DFT results

titanium niobium carbide (Ti₂Nb₂C₃) [R3̄m] by r2SCAN meta-GGA -> volumetric mass density 6.250 g/cm^3, average nearest-neighbour interatomic distance 2.168 Å, cell parameter a 3.128 Å, c lattice constant 29.88 Å, average Nb-site bond length (6 nearest neighbors) 2.238 Å
thallium nickel rhodium chloride (TlNiRhCl₆) [P3̄1m] by r2SCAN+rVV10 -> volumetric mass density 4.186 g/cm^3, average nearest-neighbour interatomic distance 2.420 Å, cell parameter a 6.112 Å, c lattice constant 14.19 Å, average Tl-site bond length (3 nearest neighbors) 2.843 Å
intermetallic TiMnCoGa [F4̄3m], -1.6% (001) biaxial strain by GGA-PBEsol -> volumetric mass density 8.081 g/cm^3, average nearest-neighbour interatomic distance 2.491 Å, shortest Mn–X distance (X in the first shell) 2.491 Å, maximum first-shell bond length around manganese 2.491 Å, out-of-plane strain normal to (001) 1.764 %
Li₃TaNb₂Co₃Al₃ [Cc] by r2SCAN meta-GGA -> volumetric mass density 6.654 g/cm^3, average nearest-neighbour interatomic distance 2.496 Å, cell parameter a 7.390 Å, lattice parameter b 12.66 Å, c lattice constant 7.337 Å, conventional unit cell angle β 110.2 °